BaSr₂Zr₃O₉ (#123), on the lattice of BaSr2Ti3O9 / r²SCAN / mean nearest-neighbour (NN) spacing 2.126 angstrom / mean bond length between the Zr site and its 6 nearest neighbours 1.971 angstrom
BiTiO3 (Pm-3m), at 4 GPa / GGA-PBEsol / V/N 12 Å³ per atom
MgCu₂TiO₄ (#187) / MS2 (remark: doubtful) / DOS within ~0.2 eV of EF 0.331 states/eV per atom / maximum site-projected spin moment 0.239 μ_B
aluminium arsenide (AlAs) (#216), on the lattice of AlP / GGA-PBE / static εr 11; vs measured: unstrained AlAs (zincblende, F-43m): static permittivity 10.1 (298 K)
Ta₂ZrN₃ (#174) / MS2 / computed band gap 0.0 eV
columbium carbide (NbC) (#225), on the lattice of VC / GGA-PBE / DOS within ~0.2 eV of EF 0.294 states/eV per atom / average band velocity magnitude at EF 9.442 10⁵ m/s / Drude plasma energy ħω_p averaged over directions 8.747 eV / product of resistivity and electron mean free path, averaged over directions 6.139 10⁻¹⁶ Ω m²
W₃MoO₁₂ (#123), -1% biaxial strain in the (110) plane / PET-OMat-S (machine-learned potential) / strain energy per atom 3.676 meV atom⁻¹ / mean biaxial stress (tension positive) -4.206 GPa
BiNbS2Se2, sheet, +1.5% biaxial strain in its plane / revPBE / strain energy per atom 3.136 meV atom⁻¹ / mean in-plane 2D stress (positive = tensile) 0.825 N/m
TaNbCN (P4/mmm) / LAK / V/N 11 Å³ per atom
CdHgSTe (#156), -1.5% biaxial strain in the (0001) plane / Stillinger-Weber (force field) (remark: without LO-TO splitting) / highest-frequency Γ mode without LO–TO splitting 336 1/cm
MoReSe₄ (#187) / PBE+D3(BJ) / DOS within ~0.2 eV of EF 0.548 states/eV per atom
Rb₂K₃Cl₅ (#12), -1.2% biaxial strain in the (010) plane / GGA-PBEsol / computed band gap 5.0 eV